r²SCAN+rVV10 run on otherwise Cl-covered Ge(001)-2×1, band of the Ge-Si stretch of SiH3 bonded to Ge (one mode per cell) at the reacting site after the step SiH4(g) → SiH3* + H* (at the two atoms of one dimer (bare Ge and bare Ge)), 2.6 nm² cell (remark: not checked against measurements; the product may have lower forms) finished: integrated IR absorption intensity per cell, polarised along the surface normal = 0.1 km/mol
LAK on r²SCAN geometries run on amorphous ternary oxide containing indium and zinc in a mole ratio of 1 to 2, O atom (bonded to 2 In and 2 Zn; to 1 In and 2 Zn without the defect; 2.60 Å from the defect) at an O vacancy holding two H (charge 0; as two H on metals; the missing O was bonded to 2 In and 2 Zn; nearest metals In at 2.1 Å, Zn at 2.2 Å, Zn at 2.4 Å, In at 2.8 Å and Zn at 3.0 Å) (remark: such values missed their lab check; a learned potential made the glass; includes a lasting rearrangement of the glass) finished: C_Q(¹⁷O) = 2.56 MHz
DFT-HSE06 run on alpha-quartz silica (P3₂21, trigonal), Si monovacancy adjacent to S substituting for O, charge -1, spin 1/2, about C1 symmetry, nucleus: O with 1 S at 1.63 Å and 1 Si at 1.65 Å, 1.63 Å from the atom with the most spin (remark: this charge is never the stable one) finished: ¹⁷O HFC principal value Aii (lowest in magnitude) = 8.00 MHz, oxygen-17 hyperfine interaction tensor eigenvalue with the middle absolute value = 10.1 MHz, largest-magnitude principal value of the ¹⁷O hyperfine tensor = -29.8 MHz, core-polarization contribution to the ¹⁷O isotropic hyperfine coupling constant = 9.30 MHz
DD-RSH-CAM run on ordered AlSb₀.₇₅As₀.₂₅ (P4̄3m, cubic), Ti substituting for Al, an ordered alloy (remark: this method missed its lab check on levels) finished: ZPL for capture of a valence-band hole (initial charge state -1) = 0.93 eV, E_rel (h⁺ capture at q = -1) = 0.12 eV, average vibrational quantum for hole capture by a center of charge -1 = 29 meV, lower bound on the HR factor for hole capture at charge -1 = 4.0, classical NMP hole-capture barrier (initial charge state -1) = 1.41 eV, photoluminescence peak energy for radiative recombination of a valence-band hole with the defect in charge state -1 = 0.81 eV
HSE06 on r²SCAN geometries run on Rh atom inserted into amorphous CaMgSi₂O₆, charge 0, mean over cells (remark: not checked against measurements; a learned potential made the glass; a lower path may be missing) finished: migration barrier over 10 Å from the lowest-energy site = 1.89 eV
HSE06 at r²SCAN's lattice run on hafnium oxide (Pca2₁, orthorhombic), Mg substituting for Hf adjacent to C substituting for O, charge +1, at a 3-fold site of O, C1 symmetry, local vibrational mode: the highest of 2 (remark: its lab check passed, but had no case like this) finished: ω_harm = 1133 1/cm
r²SCAN ΔSCF on r²SCAN+rVV10 geometries run on clean (010) surface of β-Ga₂O₃, surface O atom (bonded to 2 Ga, and to Ge of the adsorbate; level with the adsorbate-free surface's top heavy atom) beside reacted GeH4 (split into GeH3 (on O) and H (on Ga)), coverage 0.73 per nm² (remark: its lab check passed, but had no case like this; the surface is metastable, as it has a lower form; other products may be lower) finished: O 1s binding energy (referenced to the vacuum level of the adsorbate-free surface, calibrated to one measured line) = 537.07 eV, ΔEB(O 1s) relative to the substrate line = 0.73 eV, initial-state O 1s chemical shift referenced to the substrate signal = 0.60 eV, final-state contribution to the O 1s core-level shift relative to the substrate peak = 0.13 eV
optB88-vdW//rev-vdW-DF2 run on adsorbed CO on the Si/Ti-terminated (0001) surface of Ti₅Si₃, 1.44 nm² cell (remark: not checked against measurements; the program warned about an electronic state) finished: ΔE_ads per adsorbate (mean, 0.7 nm^-2, negative = exothermic) = -2.53 eV
CCSD(T)//ωB97X-D3(BJ) run on gas-phase ion-pair formation e⁻ + V(NtBu)H3 → VH3⁻ + NtBu⁺ (rearranged) + e⁻ (remark: not checked against measurements; some of this molecule's thresholds have a large triples correction) finished: 0 K thermochemical threshold energy = 9.64 eV
PBEsol (partly with r²SCAN force constants) + T-matrix and Boltzmann transport run on beta-silicon nitride (P6₃/m, hexagonal), K substituting for Si, charge -3, K relaxed off the site, like an interstitial beside a vacancy, no free-carrier scattering, 1e20 defects/cm³, 300 K, relaxation-time approximation (remark: the same calculation in r2SCAN missed its lab check on dopants that give free carriers; the defect's scattering is probably a little low; this method makes the pure crystal's conductivity far too high; rough, as a distortion around the defect is nearly unstable) finished: frequency below which phonons carry 50% of the heat = 3.1 THz, phonon mean free path Λ corresponding to a normalized cumulative thermal conductivity of 50% = 190 nm
DFT-r2SCAN run on ordered Hf₀.₅Zr₀.₅O₂ (Pc, monoclinic), O monovacancy adjacent to Y substituting for Zr, on the O site with 1 Hf + 2 Zr neighbours at a mean 2.11 Å, net spin 1 μB at charge -2 and 0 μB at charge -3 (remark: one charge is never the lowest (negative U); the pair isn't bound at some charges; such values missed their lab check) finished: Franck–Condon relaxation energy in charge state -2 after a vertical transition from charge state -3 = 0.85 eV, SHR in charge state -2, from the geometry of charge state -3 = 34, ħω_eff, charge state q = -2, along the -2/-3 configuration coordinate = 18 meV, Franck–Condon relaxation energy in charge state -3 after a vertical transition from charge state -2 = 0.64 eV, SHR in charge state -3, from the geometry of charge state -2 = 23, ħω_eff, charge state q = -3, along the -2/-3 configuration coordinate = 18 meV
RPBE run on GeTe (R3m), polar rhombohedral structure, in biaxial tension in (11-20), equal strains in the plane, free along its normal (remark: past the first instability in r2SCAN) finished: average in-plane true stress at 8% biaxial strain = 2.37 GPa, average in-plane true stress at 10% biaxial strain = 2.52 GPa, average in-plane true stress at 11% biaxial strain = 2.53 GPa, average in-plane true stress at 12% biaxial strain = 2.52 GPa, average in-plane true stress at 14% biaxial strain = 2.38 GPa
HSE06 on r²SCAN geometries run on low-density amorphous InGaZnO₄ (5.24 g/cm³), H atom (of a hydroxyl; nearest O at 0.968 and 2.32 Å; its O has Zn at 1.91 Å (which has 3 O), Zn at 1.95 Å (4 O)) at interstitial H (charge +1; as a hydroxyl; nearest metals Zn at 2.5 Å, Zn at 2.6 Å, Ga at 3.3 Å, Zn at 3.4 Å and In at 3.4 Å) (remark: such values missed their lab check, which had only other elements; a learned potential made the glass; includes a lasting rearrangement of the glass) finished: C_Q (e²qQ/h) of ²H = 0.291 MHz, quadrupole asymmetry parameter η = 0.05
r²SCAN molecular dynamics run on Cl-modified Al(110) (6.7 Cl nm⁻² added to the bare surface), recoil ejection of Al from the surface, kick along the outward normal to the Al atom, which has 7 Al-Al and 2 Al-Cl bonds to the surface and lies 2.08 Å below the highest atom, 0.90 nm² cell at 0 K, one trajectory after a recoil of 8.192 eV, the departing fragment being the kicked atoms with any ligands that hung on them, less any that have broken away finished: restoring force acting on the outgoing fragment, t = 7.15 fs = 3.88 eV/Å, restoring force acting on the outgoing fragment, t = 15.41 fs = 7.84 eV/Å, restoring force acting on the outgoing fragment, t = 28.81 fs = 3.48 eV/Å, restoring force acting on the outgoing fragment, t = 56.86 fs = -0.01 eV/Å, restoring force acting on the outgoing fragment, t = 92.4 fs = -0.38 eV/Å, restoring force acting on the outgoing fragment, t = 119.67 fs = -0.30 eV/Å
DFT-r2SCAN run on Re (P63/mmc), free-standing 0.74 nm diameter [0001] nanowire, 13 atoms per repeat (remark: magnetic here, unlike the bulk, perhaps spuriously) finished: electronic density of states at the Fermi energy, N(EF) = 0.777 states/(eV atom)
ωB97M-V//ωB97X-D3(BJ) run on reactant complex of the gas-phase oxidative addition Pt(CH3)2(cod) + HBr → PtH(CH3)2(cod)Br, singlet; cod: 1,5-cyclooctadiene (remark: not checked against measurements) finished: enthalpy at 298 K with respect to the infinitely separated reactants = -28.6 kJ/mol
DFT-HSE06 run on wurtzite beryllium oxide, F substituting for O adjacent to F substituting for O, in its lowest form at each charge (remark: the pair may not be bound; not checked against measurements) finished: lowest eigenvalue of the elastic dipole tensor in charge state +2, with the Fermi level at the VBM (positive for lattice expansion) = 3.3 eV, intermediate principal component of the defect elastic dipole in charge state +2, Fermi energy at the valence-band maximum, positive for a defect that expands the host = 3.7 eV, P_max(q = +2, EF = E_VBM), largest eigenvalue of the elastic dipole tensor (positive = expansion) = 15.9 eV
HSE06 on r²SCAN+rVV10 geometries run on wurtzite ZnO with Cd on 8.33% of the cation sites, (0001) film at +1% biaxial strain, one quasi-random Zn44Cd4O48 cell (remark: this method missed its lab check) finished: theoretical energy band gap (counting any defect levels) = 2.36 eV
DFT-PBEsol run on otherwise H-passivated (110) surface of Si, band of the Si-H stretch of SiH bonded to Ge and two Si (one mode per cell) beside the reacting site before the step SiH2Cl2(g) → SiH2Cl* + Cl* (at two bonded surface atoms (bare Ge and bare Ge)), 1.3 nm² cell finished: average length of the stretching bonds = 1.513 angstrom
r²SCAN+rVV10//rev-vdW-DF2 run on surface reaction CH₃* → CH₂* + H* over θ-CuAl₂(101) (Al/Cu termination) (remark: not checked against measurements) finished: reaction energy with each species adsorbed separately = 0.50 eV
DFT-HSE06 run on zinc-blende InP (F-43m), Si on P's site, charge 0, spin 1/2, about Cs symmetry, nucleus: P with 4 In at 2.56 to 2.57 Å, 4.2 Å from the atom with the most spin, mean of 2 alike (remark: sensitive to the k-mesh; the isotropic part lacks core polarization) finished: isotropic ³¹P hyperfine coupling constant = 17.1 MHz, ³¹P anisotropic hyperfine coupling constant b (A∥ = a + 2b) = 22.9 MHz
r²SCAN+rVV10 run on clean Cu₂O(111), etch step Br2(g) → 2 Br (each on 1 Cu), with the surface's Cu-Cu formed, and Cu-Cu and Cu-Cu parted (Br2 breaking its Br-Br bond), 1.24 nm² cell (remark: the surface is metastable, as it has a lower form) finished: E_HOMO − E_vac of the slab before reaction = -5.20 eV, slab LUMO energy vs. vacuum before the reaction step = -4.31 eV, μ⊥(products adsorbed) − μ⊥(initial surface) per cell, positive toward the vacuum = -0.59 e Å
HSE06 ΔSCF on r²SCAN+rVV10 geometries run on pristine In₀.₅Ga₀.₅As(110), O atom (bonded to H and C; donating an H bond to O) of intact adsorbed hexafluoroacetylacetone (enol), coverage 0.69 per nm² (remark: its lab check passed, but had no case like this; the alloy is an ordered stand-in) finished: O 1s binding energy (referenced to the vacuum level of the adsorbate-free surface, calibrated to one measured line) = 537.28 eV
harmonic transition-state theory on r²SCAN+rVV10//rev-vdW-DF2 run on reaction Al(dmap)Cl* → Al(dmap)* + Cl* on Al-terminated NiAl(100), dmap: 1-dimethylamino-2-propoxide (remark: the same calculation in rev-vdW-DF2 missed its lab check on barriers) finished: lg(k_fwd/s⁻¹) at 200 °C = 11.3, lg(k_fwd/s⁻¹) at 300 °C = 11.5, lg(k_fwd/s⁻¹) at 400 °C = 11.7, log10 kb (s⁻¹ per site, unit coverages) at 300 °C = 9.4
DFT (LDA) run on anatase TiO2 with 2 Mg for Ti and 4 Sb for Ti in 12 formula units, lowest arrangement found, stress-free (remark: the same calculation in r2SCAN+rVV10 missed its lab check; these methods wrongly put other TiO2 phases below rutile) finished: energy difference ΔE relative to the rutile structure = 100.7 meV per formula unit
r²SCAN+rVV10 run on Ru(0001)-(2×2) with 0.25 ML of O in hcp sites, surface O atom (bonded to 2 Ru, and to Si of the adsorbate; 0.6 Å above the adsorbate-free surface's top heavy atom) beside reacted SiMeCl3 (split into CH3ClSi (on O and Ru) and 2 × Cl (on Ru)), coverage 0.99 per nm² (remark: other products may be lower) finished: length of the shortest oxygen–ruthenium bond = 2.14 angstrom, longest O–Ru bond = 2.30 angstrom, oxygen–silicon bond distance to the adsorbate = 1.66 angstrom
DD-PBE0 on HSE06 geometries run on w-aluminum nitride, Hf substituting for Al adjacent to Ca substituting for Al, charge -1, spin 1/2, about C1 symmetry, nucleus: Al with 4 N at 1.89 to 1.92 Å, 2.99 Å from the atom with the most spin (remark: the isotropic part lacks core polarization) finished: ²⁷Al isotropic hyperfine coupling constant = 14.7 MHz, axial part b of the aluminum-27 hyperfine interaction (A∥ = A_iso + 2b) = 7.18 MHz
LAK on r²SCAN geometries run on amorphous 2:1:2 indium-gallium-zinc oxide, Zn atom (bonded to 4 O; 3.80 Å from the defect) at interstitial H (charge -1; as H on metal; nearest metals Zn at 1.6 Å, In at 1.9 Å, Ga at 3.4 Å, Zn at 3.5 Å and Zn at 3.5 Å) (remark: such values missed their lab check; a learned potential made the glass; usually not the lowest form at this charge) finished: ⁶⁷Zn C_Q = 18.6 MHz
harmonic transition-state theory on r²SCAN+rVV10//rev-vdW-DF2 run on splitting of Mo(C₆H₆)₂* into Mo(C₆H₆)* and C₆H₆* on the (110) face of molybdenum with preadsorbed oxygen at 4.6 × 10¹⁴ cm⁻², 1.75 nm² cell (remark: the same calculation in rev-vdW-DF2 missed its lab check on clean surfaces' barriers; the path may rise further; any barrier to entering the layer is left out; only an estimate, as no saddle converged; may be too fast, as any rise to the separated fragments isn't counted) finished: log10 of the reactive sticking probability at 300 °C, assuming no blocking by the layer = 0.0
binary-encounter-Bethe (BEB) theory on G0W0 levels//ωB97X-D3(BJ) run on gaseous AlCl2(dmp), name: dichloro(3-dimethylaminopropyl)aluminium (remark: not checked against measurements) finished: electron energy E_max at peak ionization cross section = 70 eV
r²SCAN on r²SCAN+rVV10 geometries run on hydroxylated monoclinic ZrO2(-111), with 4.5 bridging OH per nm², adsorbed product of the step O-H* + ZrBr4 → O-ZrBr3* + HBr, coverage 0.75 per nm² (remark: the product may have lower forms) finished: vacuum-level shift upon adsorption (vs. the adsorbate-free surface) = 1.06 eV
RPBE on r²SCAN+rVV10 geometries run on shorted capacitor of polar (Pca21) Hf0.5Zr0.5O2 (001) on Ti-ended TiN(111) and under Ir(111), 8 cation planes thick, ordered alloy, rock-salt TiN and fcc Ir strained to fit the film, abrupt single-domain model, polarization counted from cubic fluorite, polarized toward the top interface (remark: not checked against measurements; the top electrode is strained by up to 6.9%) finished: out-of-plane internal field E_int in the film (positive if parallel to the polarization) = 9.5 MV/cm